| formula | case | theory | remark | smallest-magnitude principal value of the ¹⁷⁷Hf hyperfine tensor [MHz] | ¹⁷⁷Hf A-tensor eigenvalue of intermediate magnitude [MHz] | ¹⁷⁷Hf principal hyperfine coupling constant (largest in magnitude) [MHz] |
|---|---|---|---|---|---|---|
| monoclinic hafnium oxide | native oxygen interstitial, charge -1, spin 1/2, about C1 symmetry, nucleus: Hf with 7 O at 2.05 to 2.25 Å, 3.17 Å from the atom with the most spin | HSE06 | this charge is never the stable one; the isotropic part lacks core polarization | -10.1 | -10.3 | -11.3 |